Task: estimate the PBE0-D3(BJ) result for the gas-phase reaction NbMeCl4 → NbCl4 + Me (remark: not checked against measurements).
Answer: bond dissociation enthalpy at 298 K 159.9 kJ/mol and reaction entropy at 298 K and 1 bar 157 J/(mol K)

Task: estimate the HISS result for amorphous indium zinc oxide (1:2 In:Zn) with one O replaced by Cl (O site originally coordinated by two Zn at 2.02 and 2.04 Å and two In at 2.09 and 2.16 Å) (remark: a learned potential made the glass; not checked against measurements; one site in one model).
Answer: reaction energy of filling the O vacancy (negative if favourable) (from ½Cl2, charge 0 when empty and +1 when filled, Fermi level at the conduction band minimum) -1.67 eV and reaction energy of filling the O vacancy (negative if favourable) (from ½Cl2, charge +2 when empty and +1 when filled, Fermi level at the conduction band minimum) -1.71 eV

Q: What does ωB97X-D3(BJ) give for gaseous ZrCl4(C2H4)⁺ (doublet, in loosely held pieces, cation of: tetrachloro(ethylene)zirconium) (remark: DFT may falsely share the charge between the ion's pieces)?
A: The shortest Zr-Cl distance is 2.278 Å and the shortest Zr-C distance is 3.932 Å.

Task: estimate the r2SCAN result for an O atom (bonded to 1 In and 2 Zn; to 2 In and 2 Zn without the defect; 2.49 Å from the defect) at an O vacancy holding one H (charge -1; as H on metal; the missing O was bonded to 1 Ga and 2 Zn; nearest metals Ga at 1.9 Å, Zn at 2.0 Å, Zn at 2.5 Å, Zn at 3.5 Å and Zn at 3.6 Å) in amorphous In-Ga-Zn-O (In:Ga:Zn = 1:1:4) (remark: such values missed their lab check; a learned potential made the glass; metals trap two of the electrons, and in HSE06 such forms are almost never as stable as charge +1; includes a lasting rearrangement of the glass).
Answer: quadrupole coupling C_Q of ¹⁷O 4.61 MHz and field-gradient asymmetry η 0.40

Task: estimate the LDA on r2SCAN+rVV10 geometries result for a free-standing (111) film of 5 cation layers cut from cubic P-43m HfO2 (with 2 × (O replaced by NH) on each face per 44 Å² cell) (remark: not checked against measurements).
Answer: energy of the crystal that it was cut from relative to the bulk monoclinic (P21/c) phase 127.7 meV per cation

Task: estimate the r2SCAN ΔSCF on HSE06 geometries result for an Al atom (bonded to 1 F at 1.74 Å, 3 O at 1.76 to 2.09 Å and 1 Si at 2.40 Å; bonded to the added F; 2.2 Å into the amorphous Al2O3 from the interface) at an O vacancy with added F (charge -1; 1.1 Å into the amorphous Al2O3 from the interface) in a stack of all-amorphous Al2O3-on-SiO2 stack (remark: atoms' shifts narrowly missed their lab check; one small model of the interface; atoms move off their sites; the frozen core made Al's shifts 12% off in test molecules).
Answer: core-level Al 2p binding-energy shift (relative to the same atom without the defect) -0.65 eV

Q: What does r2SCAN give for the H2O/2OH defect from one additional water molecule in amorphous In-Ga-Zn-O (cation composition 3:1:2) (at a site beside a void where it rests at charge 0 as two hydroxyls, with O bonded to Zn at 2.06 Å, In at 2.14 Å, and O bonded to Ga at 1.96 Å, In at 2.34 Å, Fermi level at the conduction band minimum, against water vapour) (remark: a learned potential made the glass; not checked against measurements, and a related check on crystals missed; without dispersion; one site in one model)?
A: The formation energy (charge 0) is -1.00 eV.

Task: estimate the PBE0-D3(BJ)//ωB97X-D3(BJ) result for the gas-phase dissociation RuCpEt(CO) → RuCpEt + CO (remark: not checked against measurements).
Answer: bond dissociation energy at 0 K 2.39 eV

Q: What does r2SCAN give for Cu (Fm-3m) (under equibiaxial tensile strain in the (110) plane, relaxed along the normal) (remark: not checked against measurements; in r2SCAN an instability sets in before the peak)?
A: The ideal biaxial strength (first peak of the true stress) is 24.8 GPa, the engineering biaxial strain at the peak stress is 22 % and the ratio of the ideal strength to the biaxial modulus is 0.088.

Q: What does vdW-DF2 give for NMe3 adsorbed on bare Ru(0001) (molecularly adsorbed at 0.99 per nm²)?
A: The shortest bond from adsorbate N to surface Ru is 2.49 Å.

Task: estimate the ωB97X-D3(BJ) result for the product complex (PC) for the ligand exchange MoO2Br2(g) + AlH3(g) → MoH(O)2Br(g) + AlH2Br(g) (singlet state).
Answer: Mo-Br distance (bond that the reaction breaks) 2.58 Å, Mo-Br Mayer bond order (bond that the reaction breaks) 0.76, Al-H distance (bond that the reaction breaks) 3.98 Å, Al-H Mayer bond order (bond that the reaction breaks) 0.00, Mo-H distance (bond that the reaction forms) 1.68 Å and Mo-H Mayer bond order (bond that the reaction forms) 0.92

Task: estimate the RPBE result for phosphorus impurity at the CSL Σ3 (111)[1-10] symmetric tilt boundary in face-centred cubic rhodium (one solute per 0.75 nm² of boundary area) (remark: the same calculation in r2SCAN missed its lab check).
Answer: segregation energy from a substitutional site in bulk Rh (negative if bound) (most stable site) -0.07 eV

Task: estimate the transition-state theory on optB88-vdW//r2SCAN+rVV10 (no better than guessing on published processes) result for the initial uptake of bis(ethylcyclopentadienyl)ruthenium after the inhibitor (dimethylamino)trimethylsilane (100 Pa; a layer with a one-molecule gap in each cell wherever it stays) on bare Ru(0001) versus amorphous Si3N4 with 4.3 NH2 and 4.3 NH per nm² (precursor pressure of 10 Pa) (remark: r2SCAN+rVV10 missed its lab check on sticking probabilities; first steps on ideal surfaces, not a film's selectivity; one patch of a glass that a learned potential made; the slab has a lower form; this approach missed its lab check on selectivity; uptake on Ru(0001) may be too high; uptake on Si3N4 is rough).
Answer: log10 of the uptake rate on Ru(0001) over that on Si3N4 (150 °C) 20.4, log10 of the uptake rate on Ru(0001) over that on Si3N4 (250 °C) 17.5 and log10 of the uptake rate on Ru(0001) over that on Si3N4 (350 °C) 15.5

Task: estimate the r2SCAN+rVV10 result for layered hexagonal phase of GaN with a lutetium cation fraction of 16.7%, constrained to stay flat (pinned to the wurtzite polymorph's (0001) surface mesh, biaxial in-plane strain of 0%, cation disorder from a single Ga40Lu8N48 SQS) (remark: not checked against measurements).
Answer: lattice constant a 3.265 Å and lattice constant c 5.048 Å

Q: What does r2SCAN give for the (Fe_Ga–v_Ga) defect complex in GaN (at the lowest point of the migration energy curve) (remark: a rival form or path lies close; not checked against measurements)?
A: The relaxation volume (charge -3, Fermi level at the valence band top) is 5.0 Å³ and the relaxation volume (charge -3, Fermi level at the conduction band bottom) is -12.1 Å³.

Task: estimate the unimolecular rate theory on ωB97M-V//PBE0-D3(BJ) result for gaseous MoI4 (10 Pa in 100 Pa of N2) (remark: this method missed its lab check on main-group rates; unsure, as CCSD(T) disagrees).
Answer: log10 of an upper bound on the total one-step unimolecular decomposition rate in s⁻¹ (100 °C) -10.8, log10 of an upper bound on the total one-step unimolecular decomposition rate in s⁻¹ (200 °C) -5.8, log10 of an upper bound on the total one-step unimolecular decomposition rate in s⁻¹ (300 °C) -2.7, log10 of an upper bound on the total one-step unimolecular decomposition rate in s⁻¹ (400 °C) -0.6 and temperature at which an upper bound on the total one-step unimolecular decomposition rate reaches 0.01 s⁻¹ 330 °C